DFT results

When a sheet of Bi2Sb2SeTe5 (C2/m) (1 layer) is calculated with HSE06@PBE, the calculated E_gap is 1.08 eV. We ran DFT-LDA on ordered W0.25Mo0.75Te2 (No. 6) and found that its calculated E_gap is 0.00 eV.